Calculations on the recoil ejection of AlBr2 from the surface of initially bare Al(110), then modified (added Br: 8.9 per nm²) (kick along the outward normal to the group AlBr2 as a whole, which has 2 Al-Br bonds to the surface and whose Al lies 1.16 Å below the highest atom, 0.90 nm² cell at 0 K) with r2SCAN meta-GGA yield a mean d_Al-Br to the surface prior to the kick of 2.40 Å, a group-internal mean Al–Br bond length, pre-kick of 2.25 Å, a net charge of the group from Bader analysis before the impulse of 0.77 e, a pre-kick Bader charge of the kicked Al of 2.27 e and a mean Bader charge on the bonded Br neighbors before the kick of -0.81 e.